First-principles data

| compound | space group | system | functional | remark | overall reaction energy per atom removed [eV] |
|---|---|---|---|---|---|
| (01-12) surface of α-AlF3 at its pentacoordinate site | - | reaction Al* + 3 F* + CH3CN(g) → Al vacancy + AlF3(CH3CN)(g) at a top Al atom (originally bonded to 5 F), simulation cell with a 1.92 nm² cross-section parallel to the surface | r²SCAN+rVV10 | not checked against measurements | 4.20 |
| periodic bulk crystal of HfF4 | C2/c | etch reaction HfF4(s) + 3 HBr(g) → HfFBr3(g) + 3 HF(g) | RPBE//r²SCAN+rVV10 | only r2SCAN+rVV10 has a lab check's verdict | 1.17 |
| (01-12) InF3 | - | reaction In* + 3 F* + 3 SiH4(g) → In vacancy + InH3(g) + 3 SiH3F(g) at a top In atom (originally bonded to 6 F), simulation cell with a 1.17 nm² cross-section parallel to the surface | ωB97M-V//r²SCAN+rVV10 | r2SCAN+rVV10 missed its lab check on which materials etch | 2.55 |
| (10-14) NiCl2 | - | reaction Ni* + 2 Cl* + HBr(g) → Ni vacancy + NiClBr(g) + HCl(g) at a top Ni atom (originally bonded to 5 Cl), simulation cell with a 1.44 nm² cross-section parallel to the surface | HSE06-D3(BJ)//r²SCAN+rVV10 | r2SCAN+rVV10 missed its lab check on which materials etch | 3.15 |
| periodic bulk crystal of LaF3 | P-3c1 | etch reaction LaF3(s) + pyridine(g) → LaF3(py)(g) (py = pyridine) | rev-vdW-DF2//r²SCAN+rVV10 | only r2SCAN+rVV10 has a lab check's verdict | 2.90 |
| (100) HfF4 | - | reaction Hf* + 4 F* + 2 PMe3(g) → Hf vacancy + HfF4(PMe3)2(g) at a top Hf atom (originally bonded to 6 F), simulation cell with a 1.52 nm² cross-section parallel to the surface | rev-vdW-DF2//r²SCAN+rVV10 | not checked against measurements | 1.19 |
| periodic bulk crystal of ZrF4 | C2/c | etch reaction ZrF4(s) + 2 Hdmae(g) → ZrF2(dmae)2(g) + 2 HF(g) (dmae = 2-dimethylaminoethoxide) | rev-vdW-DF2//r²SCAN+rVV10 | only r2SCAN+rVV10 has a lab check's verdict | 1.75 |
| periodic bulk crystal of Y2O3 | Ia-3 | etch reaction 1/2 Y2O3(s) + 3 Hhfac(g) → Y(hfac)3(g) + 1.5 H2O(g) | HSE06-D3(BJ)//r²SCAN+rVV10 | only r2SCAN+rVV10 has a lab check's verdict | -0.56 |
| clean monoclinic HfO2(-111) surface | - | reaction Hf* + 4 iPrOH(g) → Hf vacancy holding 4 H + Hf(OiPr)4(g) at a top Hf atom (originally bonded to 6 O), simulation cell with a 1.31 nm² cross-section parallel to the surface | ωB97M-V//r²SCAN+rVV10 | r2SCAN+rVV10 missed its lab check on which materials etch; the last uptake includes an O atom's return to its site | -0.58 |
| fluorinated α-Al2O3(0001) with 15.3 F/nm² | - | reaction Al* + 3 F* + 2 Hacac(g) → Al vacancy + AlF(acac)2(g) + 2 HF(g) at a top Al atom (originally bonded to 3 O and 3 F), simulation cell with a 1.37 nm² cross-section parallel to the surface | r²SCAN+rVV10 | this method missed its lab check on which materials etch | 3.75 |
| fluorine-terminated m-HfO2(-111) with a F surface density of 18.3 nm⁻² | - | reaction Hf* + 4 F* + 2 Ga(NMe2)3(g) → Hf vacancy + HfF2(NMe2)2(g) + 2 GaF(NMe2)2(g) at a top Hf atom (originally bonded to already come out onto the surface, 6.3 Å from its site, and has 6 F), reconstructed surface, 1.31 nm² cell | RPBE//r²SCAN+rVV10 | r2SCAN+rVV10 missed its lab check on which materials etch; the surface has many rebuilt forms, and lower ones may exist; the surface is metastable, as it has a lower form | 1.65 |
| fluorinated β-Ga2O3(010), with 11.6 F per nm² | - | reaction Ga* + 3 F* + 3 Sn(acac)2(g) → Ga vacancy + Ga(acac)3(g) + 3 SnF(acac)(g) at a top Ga atom (originally bonded to 3 F and 2 O), 1.37 nm² cell | HSE06-D3(BJ)//r²SCAN+rVV10 | r2SCAN+rVV10 missed its lab check on which materials etch; the surface is metastable, as it has a lower form | 2.51 |